Computed values

According to r2SCAN+rVV10, one Sr atom on suspended single-layer 1H-MoS2 with one O substituting for S on the upper side (where it lands from above) has a Bader charge of Sr of 1.64 e, a shortest Sr-O distance of 2.22 Å, a shortest Sr-S distance of 2.92 Å and a shortest Sr-Mo distance of 3.50 Å.